r²SCAN run on SrYGa in Pnma finished: electrons per atom (filled shells, Y 4d) = 2.0, band centre from the valence band top (filled shells, Y 4d) = -1.29 eV, electrons per atom (filled shells, Ga 4s) = 1.3, band centre from the valence band top (filled shells, Ga 4s) = -5.76 eV, electrons per atom (filled shells, Ga 4p) = 3.2, band centre from the valence band top (filled shells, Ga 4p) = -1.08 eV
r2SCAN+U run on CaVP2O7 in P-1 finished: elastic constant (C44) = 38.4 GPa, elastic constant (C55) = 55.3 GPa, elastic constant (C66) = 43.9 GPa, elastic constant (C14) = 1.4 GPa, elastic constant (C15) = -13.0 GPa, elastic constant (C16) = -11.3 GPa
HSE06 run on C16H16CuN2O5 in P-1 finished: sizes of the largest moments within atomic spheres (Cu) = 0.74 μB
HSE06 run on Li2BaGeTeSe3 in Cm finished: theoretical band gap = 1.8 eV